Simulation summary

| crystal | system | functional | remark | ¹⁷O quadrupolar coupling constant C_Q [MHz] |
|---|---|---|---|---|
| amorphous InGaZnO4 | O atom (bonded to 2 In, 1 Ga and 1 Zn at 1.84 to 2.29 Å), defect-free, quenched sample 3 | LAK on r²SCAN geometries | such values missed their lab check; a learned potential made the glass | -1.52 |